First-principles data

1. amorphous SiCN:H with a hydrogen content of 39 at.% (simulation cell Si36N22C28H54), reaction Si-N + HCl → Si-Cl + H-N of one molecule with one Si-N bond, at one 1.77 Å bond picked as typical, with the attacked Si bonded to 1 N and 3 C, and the leaving N to 3 Si at angles of 113° and 119° to the bond, with the molecule beside it, before it reacts: r2SCAN+rVV10 (remark: the glass is a bond-switching model) distance from the attacked Si to the leaving N 1.76 Å, distance from the attacked Si to the molecule's Cl 5.49 Å, distance from the molecule's Cl to the transferred H 1.29 Å, distance from the leaving N to the transferred H 5.05 Å